{"formula": "perovskite SrZrO3 with 1 Sr replaced by Mg in a supercell of 8 formula units", "case": "at zero stress, Pm phase, pseudocubic a ≤ b ≤ c", "xc": "PBEsol on r2SCAN+rVV10 geometries", "remark": "this method missed its lab check", "optical dielectric constant ε_opt (E ∥ a)": 4.66, "relative permittivity at optical frequencies for E ∥ b": 4.60, "optical permittivity ε∞ along c": 4.59}